Computed values

formula	symmetry	theory	onset of direct absorption at 1 per μm [eV]	calculated onset above band gap [eV]	onset of direct absorption at 10 per μm [eV]	direct absorption at 589 nm [per μm]	efficiency of an ideal solar cell 0.5 μm thick by direct absorption [%]
Cu(C3H4O3N)2·2H2O	P-1	r²SCAN+rVV10 shifted to the HSE06 gap	5.54	1.38	5.69	0.00	0.0